{"compound": "Si0.5Ge0.5(100)-2×1 with one F saturating the dangling bond of each dimer atom", "system": "etch step (*Ge)2(*GeF)SiF + HF(g) → (*Ge)(*GeF)SiF2 + *GeH (HF breaking the Si-Ge back bond), cleavage of the 2.38 Å bond of the Si initially coordinated by F at 1.59 Å and Ge at 2.38, 2.38 and 2.46 Å, cell area 1.22 nm²", "method": "r2SCAN+rVV10", "remark": "not checked against measurements; one random arrangement of the alloy", "adsorption energy ΔE_ads of the unreacted species (more negative = more strongly bound) [eV]": -0.59, "product energy relative to the separated reactants [eV]": -0.80}
{"compound": "reaction Ta(CH3O)5(g) + 2 SiCl4(g) → TaSi2(s) + 5 CO(g) + 7/2 H2(g) + 8 HCl(g)", "method": "ωB97M-V with measured sublimation enthalpies and rev-vdW-DF2's formation energy of the solid", "remark": "this method missed its lab check", "ΔrH(298 K) [eV]": 13.45}